We ran PBEsol on HSE06 geometries on a substitutional nitrogen impurity at the oxygen site complexed with a substitutional yttrium impurity at the germanium site in α-quartz GeO2 [P3_121] (charge 0, spin 1, about C1 symmetry, nucleus: O with 1 Ge at 1.71 Å and 1 Y at 2.09 Å, 2.82 Å from the atom with the most spin) and found that its ¹⁷O isotropic hyperfine coupling constant is -7.32 MHz, its axial component of the ¹⁷O hyperfine tensor, (A∥ − A_iso)/2 is -4.69 MHz, its e²qQ/h for ¹⁷O is -5.49 MHz and its local spin population from Voronoi analysis is 0.060 electrons.
When a substitutional tungsten impurity at the hafnium site complexed with an oxygen monovacancy in monoclinic HfO2 [P2_1/c] (charge -1, spin 3/2, on the O site with 3 Hf at a mean 2.08 Å, about C1 symmetry, nucleus: O with 3 Hf at 2.08 to 2.14 Å, 2.82 Å from the atom with the most spin) is calculated with r²SCAN on HSE06 geometries (remark: in a test radical the isotropic part was over 25% off the all-electron value), the ¹⁷O isotropic hyperfine coupling constant is -6.03 MHz and the axial component of the ¹⁷O hyperfine tensor, (A∥ − A_iso)/2 is -1.07 MHz.
When Co on Hf's site in HfZrO4 [Pc] (polar orthorhombic phase, Hf and Zr in alternate (001) planes, charge +1, spin 1, about C1 symmetry, nucleus: O with 1 Co at 1.94 Å, 1 Hf at 2.07 Å and 1 Zr at 2.20 Å, 1.94 Å from the atom with the most spin) is calculated with PBEsol on HSE06 geometries (remark: a lower, rearranged state exists; the ground state is unsure; another electronic state than HSE06's), the ¹⁷O isotropic hyperfine coupling constant is -3.15 MHz, the axial component of the ¹⁷O hyperfine tensor, (A∥ − A_iso)/2 is -2.99 MHz, the e²qQ/h for ¹⁷O is -6.55 MHz and the local spin population from Voronoi analysis is 0.005 electrons.
We ran DD-PBE0 on HSE06 geometries on a substitutional germanium impurity at the aluminum site complexed with a substitutional zinc impurity at the aluminum site in sapphire (Al2O3) (charge +1, spin 1/2, about C1 symmetry, nucleus: O with 3 Al at 1.86 to 1.96 Å and 1 Zn at 2.08 Å, with the most spin) and found that its ¹⁷O isotropic hyperfine coupling constant is -31.7 MHz, its axial component of the ¹⁷O hyperfine tensor, (A∥ − A_iso)/2 is -38.0 MHz, its e²qQ/h for ¹⁷O is -3.69 MHz and its local spin population from Voronoi analysis is 0.225 electrons.
When a substitutional platinum impurity at the zirconium site in monoclinic ZrO2 (charge -1, spin 1/2, about C1 symmetry, nucleus: O with 2 Zr at 1.99 to 2.07 Å and 1 Pt at 2.28 Å, 2.28 Å from the atom with the most spin) is calculated with DD-PBE0 on HSE06 geometries (remark: this charge is never the stable one), the ¹⁷O isotropic hyperfine coupling constant is -110 MHz, the axial component of the ¹⁷O hyperfine tensor, (A∥ − A_iso)/2 is -18.4 MHz, the e²qQ/h for ¹⁷O is -3.05 MHz and the local spin population from Voronoi analysis is 0.124 electrons.